First-principles data

When trihydrido(trimethylamine)aluminium adsorbed on bare Ru(0001) (1.01 nm² cell) is calculated with transition-state theory on r2SCAN+rVV10, the Arrhenius activation energy Ea,des for desorption of the intact molecule, T = 250 °C is 4.59 eV, the log10 of the prefactor of molecular desorption in s⁻¹ at 250 °C is 17.5, the log10 of the molecular desorption rate constant in s⁻¹ at 150 °C is -37.2, the log10 of the molecular desorption rate constant in s⁻¹ at 250 °C is -26.7, the log10 of the molecular desorption rate constant in s⁻¹ at 350 °C is -19.7 and the log10 of the molecular desorption rate constant in s⁻¹ at 450 °C is -14.5.